Calculated properties

compound & symmetry & case & theory & result \\
\hline
ordered Ba0.5Sr0.5Cl2 & P4/mmm & under biaxial strain of +0.8% in the (110) plane & LDA & mean atomic volume 28.1 Å3/atom \\
InTlF6 & R-3 & keeping the InRhF6 lattice & N12-SX & calculated E_g^dir 4.787 eV \\
CdScSbS & R3m & - & WC & calculated E_g^dir 0.357 eV \\
NdNi4Cu & Cmmm & under biaxial strain of +1.5% in the (001) plane & PET-OMat-S (machine-learned potential) & mean atomic volume 14.5 Å3/atom \\